r2SCAN with HSE06 band edges predicts that the O_i defect in rhombohedral In3AlO6 [R-3] (remark: further charges may be stable) has an unpaired-electron count n_unp at a net charge of +1 of 1, an unpaired-electron count n_unp at a net charge of 0 of 0.00 and an unpaired-electron count n_unp at a net charge of -2 of 0.00.
PBE0 predicts that N on O's site next to Zn on Ga's site in beta-Ga2O3 [C2/m] (remark: the host may rearrange around N_O–Zn_Ga(+4)) has a transition level (4+/3+) above Ev of 0.99 eV.
r2SCAN with HSE06 band edges gives P on S's site in FeAsS [P21/c] a full width at half maximum of the emission band at 300 K for electron capture at charge 0 of 0.23 eV.
r2SCAN+U gives a triple perovskite Ba3CoNb2O9(0001) slab (outermost layer half a layer of Co, subsurface BaO3) a bulk CBM minus lowest unoccupied surface-state energy of 0.27 eV and a directionally averaged tensile surface stress of -1.3 N/m.
r2SCAN+rVV10 with HSE06 band edges gives the V_Cl defect in orthorhombic ScOCl [Pmmn] (remark: further charges may be stable) an E_ZPL (hole capture, initial charge 0) of 4.49 eV, a dFC (hole capture, initial charge state 0) of 1.03 eV, an average phonon energy for hole capture in charge state 0 of 49 meV, a lower bound to the Huang-Rhys S factor for hole capture at a centre in charge state 0 of 20.9, a classical nonradiative hole-trapping barrier (defect charge 0 before capture) of 2.89 eV and an emission maximum assuming radiative hole capture by a center of charge 0 of 3.46 eV.
DFT (r2SCAN) gives the (110) surface of Ti3Ga2Al [Cmmm] (ending in half a plane of Al over Ti) a directionally averaged tensile surface stress of 1.9 N/m.
DFT (r2SCAN) gives a monoclinic PbP7(011) slab [P21/c] (outermost layer P, subsurface Pb, from the bulk band edges) an electron affinity χ of 3.62 eV.
r2SCAN with HSE06 band edges predicts that the Fe_i defect in sapphire (Al2O3) (remark: further charges may be stable) has an unpaired-electron count n_unp at a net charge of +4 of 2, an unpaired-electron count n_unp at a net charge of +3 of 1, an unpaired-electron count n_unp at a net charge of +2 of 0.00, an unpaired-electron count n_unp at a net charge of +1 of 3, an unpaired-electron count n_unp at a net charge of 0 of 2 and an unpaired-electron count n_unp at a net charge of -2 of 2.
DFT (r2SCAN) predicts that a dilute Si solute in ScTi2N3 [Immm] (remark: it replaces Sc; with a chemical potential of -3.35 eV for the replaced atom) has a dissolution energy from the elemental solute of 1.13 eV.
r2SCAN+U predicts that a monoclinic Y2CuFeO6(11-3) slab [P21/c] (outermost layer O, subsurface 3 O, from the bulk band edges) has an electron affinity χ of 5.40 eV.
r2SCAN+rVV10 gives the (101) surface of BaMg2Sb2 [I4/mmm] (ending in half a plane of Ba over Mg) an outward relaxation of surface Ba atoms relative to the slab center of -0.58 Å.
DD-RSH-CAM gives the La_Al defect in monoclinic La4Al2O9 [P21/c] (site multiplicity 4, Wyckoff letter e, coordinates 0.15 0.19 0.62) a triple acceptor level (2-/3-) above Ev of 6.55 eV, a triple acceptor level (2-/3-) below Ec of 0.66 eV, a transition level (3-/4-) above Ev of 7.09 eV and a transition level (3-/4-) below Ec of 0.11 eV.
DFT (r2SCAN) gives a monoclinic Ru2Si(100) slab [C2/m] (outermost layer Ru, subsurface Si) a directionally averaged tensile surface stress of 3.1 N/m.
r2SCAN+rVV10 with HSE06 band edges gives the Ba_Rb defect in tetragonal Rb2K2OI2 [I4/mmm] (remark: further charges may be stable) a full width at half maximum of the emission band at 300 K for hole capture at charge 0 of 0.38 eV.
r2SCAN+rVV10 gives a monoclinic PdSe2O5(100) slab [C2/c] (outermost layer Se, subsurface 2 O) an outward relaxation of surface Se atoms relative to the slab center of -0.01 Å.
r2SCAN+rVV10 predicts that the (121) surface of Sr3AsN [Pnma] (ending in Sr (out of 4 Sr) over 3 Sr (out of 4 Sr) and Sr) has an E_surf of 0.92 J/m2.